DFT results

1. Ra2 Se2 Te1 (I4/mmm, no. 139): r2SCAN+rVV10 shifted to the HSE06 gap refractive index extrapolated to infinite wavelength 2.59, ε∞ 6.72, refractive index n (λ = 589 nm) 2.91, double refraction at long wavelengths 0.849, birefringence at 589 nm 1.313, direct absorption edge (α = 1 μm⁻¹) 2.58 eV
2. Fr2NbIBr5 (I4mm): r2SCAN+rVV10 shifted to the HSE06 gap refractive index extrapolated to infinite wavelength 2.05, ε∞ 4.20, refractive index n (λ = 589 nm) 1.97, double refraction at long wavelengths 0.059, birefringence at 589 nm 0.074, direct absorption edge (α = 1 μm⁻¹) 1.56 eV
3. Ba2 Be1 Pu1 S5 (Cmc21, no. 36): r2SCAN+rVV10 shifted to the HSE06 gap refractive index extrapolated to infinite wavelength 2.42, ε∞ 5.85, refractive index n (λ = 589 nm) 2.54, double refraction at long wavelengths 0.219, birefringence at 589 nm 0.237, direct absorption edge (α = 1 μm⁻¹) 1.70 eV
4. N2 Nd4 Te3 (Pnma, no. 62): r2SCAN+rVV10 shifted to the HSE06 gap refractive index extrapolated to infinite wavelength 2.86, ε∞ 8.20, refractive index n (λ = 589 nm) 3.35, double refraction at long wavelengths 0.157, birefringence at 589 nm 0.504, direct absorption edge (α = 1 μm⁻¹) 1.90 eV
5. Sr2BiGaO6 (I4/m): r2SCAN shifted to the HSE06 gap refractive index extrapolated to infinite wavelength 2.17, ε∞ 4.70, refractive index n (λ = 589 nm) 2.38, double refraction at long wavelengths 0.013, birefringence at 589 nm 0.050, direct absorption edge (α = 1 μm⁻¹) 2.30 eV
6. Cr1 Cu1 S3 Sr1 (Cmcm, no. 63): r2SCAN shifted to the HSE06 gap refractive index extrapolated to infinite wavelength 2.91, ε∞ 8.49, refractive index n (λ = 589 nm) 2.99, double refraction at long wavelengths 0.390, birefringence at 589 nm 0.511, direct absorption edge (α = 1 μm⁻¹) 1.30 eV
7. Ag3UBr2F6 (C2/m): r2SCAN+U shifted to the HSE06 gap refractive index extrapolated to infinite wavelength 1.79, ε∞ 3.22, refractive index n (λ = 589 nm) 1.84, double refraction at long wavelengths 0.111, birefringence at 589 nm 0.124, Abbe number Vd 20
8. CaLaNpO6 (P-31c): r2SCAN shifted to the HSE06 gap refractive index extrapolated to infinite wavelength 2.06, ε∞ 4.24, refractive index n (λ = 589 nm) 2.13, double refraction at long wavelengths 0.081, birefringence at 589 nm 0.085, Abbe number Vd 19
9. Fe1 Ni1 O4 Sn1 (Imma, no. 74): r2SCAN+U shifted to the HSE06 gap refractive index extrapolated to infinite wavelength 2.01, ε∞ 4.06, refractive index n (λ = 589 nm) 2.08, double refraction at long wavelengths 0.048, birefringence at 589 nm 0.058, direct absorption edge (α = 1 μm⁻¹) 3.23 eV
10. O6 Sc1 Sr2 W1 (P-1, no. 2): r2SCAN+U shifted to the HSE06 gap refractive index extrapolated to infinite wavelength 2.19, ε∞ 4.79, refractive index n (λ = 589 nm) 2.32, double refraction at long wavelengths 0.038, birefringence at 589 nm 0.140, direct absorption edge (α = 1 μm⁻¹) 2.47 eV
11. CrTiVO6 (P42nm): r2SCAN+U shifted to the HSE06 gap refractive index extrapolated to infinite wavelength 2.79, ε∞ 7.76, refractive index n (λ = 589 nm) 3.47, double refraction at long wavelengths 0.166, birefringence at 589 nm 0.031, direct absorption edge (α = 1 μm⁻¹) 1.96 eV
12. SrCeAsP (R3m): r2SCAN+rVV10 shifted to the HSE06 gap refractive index extrapolated to infinite wavelength 3.43, ε∞ 11.7, refractive index n (λ = 589 nm) 4.16, double refraction at long wavelengths 0.392, birefringence at 589 nm 0.934, direct absorption edge (α = 1 μm⁻¹) 1.55 eV
13. Ca1 Li1 O4 V1 (Cmcm, no. 63): r2SCAN shifted to the HSE06 gap refractive index extrapolated to infinite wavelength 1.88, ε∞ 3.55, refractive index n (λ = 589 nm) 1.93, double refraction at long wavelengths 0.067, birefringence at 589 nm 0.072, Abbe number Vd 31
14. BiScO3 (R3m): r2SCAN shifted to the HSE06 gap refractive index extrapolated to infinite wavelength 2.17, ε∞ 4.69, refractive index n (λ = 589 nm) 2.23, double refraction at long wavelengths 0.028, birefringence at 589 nm 0.040, Abbe number Vd 25
15. C5H9ClN6O2 (P21): r2SCAN+rVV10 shifted to the HSE06 gap refractive index extrapolated to infinite wavelength 1.80, ε∞ 3.23, refractive index n (λ = 589 nm) 1.87, double refraction at long wavelengths 0.445, birefringence at 589 nm 0.527, Abbe number Vd 14
16. Ca1 In2 O8 Si2 (P21/c, no. 14): r2SCAN shifted to the HSE06 gap refractive index extrapolated to infinite wavelength 1.66, ε∞ 2.76, refractive index n (λ = 589 nm) 1.68, double refraction at long wavelengths 0.037, birefringence at 589 nm 0.039, Abbe number Vd 49
17. ZnV2O6 (zinc metavanadate) (C2/c, no. 15): r2SCAN shifted to the HSE06 gap refractive index extrapolated to infinite wavelength 2.44, ε∞ 5.97, refractive index n (λ = 589 nm) 2.58, double refraction at long wavelengths 0.321, birefringence at 589 nm 0.385, Abbe number Vd 14
18. C18H16B2F8N4 (P-1, no. 2): r2SCAN+rVV10 shifted to the HSE06 gap refractive index extrapolated to infinite wavelength 1.84, ε∞ 3.40, refractive index n (λ = 589 nm) 2.01, double refraction at long wavelengths 0.711, birefringence at 589 nm 1.013, direct absorption edge (α = 1 μm⁻¹) 2.86 eV
19. Mg1 O8 Pb2 Te1 (Cmmm, no. 65): r2SCAN shifted to the HSE06 gap refractive index extrapolated to infinite wavelength 2.17, ε∞ 4.70, refractive index n (λ = 589 nm) 2.40, double refraction at long wavelengths 0.091, birefringence at 589 nm 0.201, direct absorption edge (α = 1 μm⁻¹) 2.03 eV
20. B12 H12 Li2 (P21/c, no. 14): r2SCAN shifted to the HSE06 gap refractive index extrapolated to infinite wavelength 1.79, ε∞ 3.20, refractive index n (λ = 589 nm) 1.82, double refraction at long wavelengths 0.018, birefringence at 589 nm 0.019, Abbe number Vd 43
21. monoclinic trilithium hexafluoroaluminate: r2SCAN shifted to the HSE06 gap refractive index extrapolated to infinite wavelength 1.36, ε∞ 1.86, refractive index n (λ = 589 nm) 1.37, double refraction at long wavelengths 0.003, birefringence at 589 nm 0.003, Abbe number Vd 140; vs experiment: Li3AlF6 (Pna21): refractive index = 1.3714
22. Cs5 Fe1 O5 Rb1 Zn1 (Cm, no. 8): r2SCAN+U shifted to the HSE06 gap refractive index extrapolated to infinite wavelength 1.84, ε∞ 3.40, refractive index n (λ = 589 nm) 1.91, double refraction at long wavelengths 0.037, birefringence at 589 nm 0.051, direct absorption edge (α = 1 μm⁻¹) 2.89 eV
23. C16H14N2O4S (P-1, no. 2): r2SCAN+rVV10 shifted to the HSE06 gap refractive index extrapolated to infinite wavelength 1.78, ε∞ 3.16, refractive index n (λ = 589 nm) 1.83, double refraction at long wavelengths 0.363, birefringence at 589 nm 0.413, Abbe number Vd 20
24. Sc2(CO3)3 (scandium(III) carbonate) (I213, no. 199): r2SCAN shifted to the HSE06 gap refractive index extrapolated to infinite wavelength 1.71, ε∞ 2.91, refractive index n (λ = 589 nm) 1.73, Abbe number Vd 42, direct absorption edge (α = 1 μm⁻¹) 6.59 eV, computed energy difference ΔE (absorption onset minus band gap) 0.01 eV